DFT results

Task: estimate the r²SCAN result for the (102) surface of MgBeSe2 (I-42d) (ending in Se over Mg2Be2Se2).
Answer: tensile surface stress averaged over directions 0.2 N/m

Q: What does r²SCAN give for a (01-15) slab of rhombohedral intermetallic Ni3Ir2 (R-3m, no. 166) (Ni3Ir2 termination above Ni3Ir2)?
A: The tensile surface stress averaged over directions is 3.1 N/m.

Q: What does r²SCAN give for the (110) surface of KBi2CuS4 (Cmc21) (ending in S over K)?
A: The tensile surface stress averaged over directions is -0.1 N/m.

Task: estimate the r²SCAN result for the (102) surface of MnCoGa2 (P4/mmm) (ending in Ga over MnCo).
Answer: tensile surface stress averaged over directions 1.9 N/m

Q: What does r²SCAN give for a (0001) slab of rhombohedral intermetallic Sc4Ru3Al (R-3m, no. 166) (a half layer of Al termination above Sc)?
A: The tensile surface stress averaged over directions is 2.4 N/m.

Q: What does r²SCAN give for a (111) slab of orthorhombic iron cobalt germanide FeCoGe4 (Cmmm, no. 65) (2 Ge termination above FeCo)?
A: The tensile surface stress averaged over directions is -0.9 N/m.

Q: What does r²SCAN+rVV10 give for a (111) slab of orthorhombic TlHgAsS3 (Cmce, no. 64) (S (out of TlS) termination above Hg, S, As (out of AsS), S (out of AsS), As (out of AsS), S, Hg, S (out of AsS), Tl, Tl (out of TlS) and S)?
A: The tensile surface stress averaged over directions is 0.1 N/m.

Q: What does r²SCAN give for a (100) slab of monoclinic barium strontium copper oxide BaSrCuO3 (C2/m, no. 12) (BaSrO2 termination above Cu2O2)?
A: The tensile surface stress averaged over directions is 2.1 N/m.

Task: estimate the r²SCAN result for a (110) slab of tetragonal scandium titanium rhodium boride Sc2TiRh5B2 (P4/mbm, no. 127) (a half layer of Ti termination above ScRh2).
Answer: tensile surface stress averaged over directions 2.7 N/m

Task: estimate the r²SCAN result for a (101) slab of tetragonal barium strontium ruthenium oxide Ba2SrRuO6 (I4/m, no. 87) (a half layer of Sr termination above O).
Answer: tensile surface stress averaged over directions 1.2 N/m

Task: estimate the r²SCAN result for a (010) slab of orthorhombic intermetallic LaAgIn2 (Cmcm, no. 63) (La termination above 2 In).
Answer: tensile surface stress averaged over directions 0.7 N/m

Task: estimate the r²SCAN result for a (10-10) slab of hexagonal intermetallic TmMn2 (P6_3/mmc, no. 194) (Tm2Mn termination above Mn).
Answer: tensile surface stress averaged over directions 1.4 N/m

Task: estimate the r²SCAN result for the (110) surface of Y2ScMgO (P4/mmm) (ending in half a plane of Y over ScMgO).
Answer: tensile surface stress averaged over directions 1.2 N/m

Task: estimate the r²SCAN result for a (100) slab of monoclinic nickel diphosphide (P termination above Ni).
Answer: tensile surface stress averaged over directions -0.4 N/m

Q: What does r²SCAN give for a (011) slab of monoclinic rubidium vanadium oxide RbV3O8 (P2_1/m, no. 11) (O termination above O and O)?
A: The tensile surface stress averaged over directions is 0.3 N/m.

Task: estimate the r²SCAN result for a (011) slab of orthorhombic BaAgScSe2S (Cmcm, no. 63) (Ag termination above SeS).
Answer: tensile surface stress averaged over directions 0.7 N/m

Q: What does r²SCAN give for the (100) surface of Tb2Mo3Si4 (P21/c) (ending in Si over Tb)?
A: The tensile surface stress averaged over directions is 2.5 N/m.

Task: estimate the r²SCAN result for a (110) slab of tetragonal AlSbO4 (aluminum antimonate) (I4_1md, no. 109) (2 O termination above AlSb).
Answer: tensile surface stress averaged over directions 2.0 N/m

Q: What does r²SCAN give for a (100) slab of orthorhombic neodymium copper germanide Nd3Cu4Ge4 (Immm, no. 71) (Nd3Cu4Ge4 termination above Nd3Cu4Ge4)?
A: The tensile surface stress averaged over directions is 1.6 N/m.

Q: What does r²SCAN give for a (001) slab of monoclinic calcium palladium silicide CaPdSi (P2_1/c, no. 14) (Si termination above Ca)?
A: The tensile surface stress averaged over directions is 1.5 N/m.

Q: What does r²SCAN give for a (100) slab of cubic In3(PO4)2 (I-43d, no. 220) (0.5 In (out of 3 In) termination above a half layer of O, P, 2 O, 2.5 In (out of 3 In) and 2 O)?
A: The tensile surface stress averaged over directions is 1.1 N/m.

Q: What does r²SCAN give for a (10-10) slab of hexagonal intermetallic Sc2In (P6_3/mmc, no. 194) (ScIn termination above 2 Sc)?
A: The tensile surface stress averaged over directions is 1.8 N/m.

Q: What does r²SCAN give for a (101) slab of tetragonal intermetallic Co2ZnGa (I4/mmm, no. 139) (a half layer of Zn termination above Co)?
A: The tensile surface stress averaged over directions is 0.5 N/m.

Q: What does r²SCAN give for a (100) slab of orthorhombic intermetallic CaCuIn2 (Cmcm, no. 63) (CaCuIn2 termination above CaCuIn2)?
A: The tensile surface stress averaged over directions is 0.9 N/m.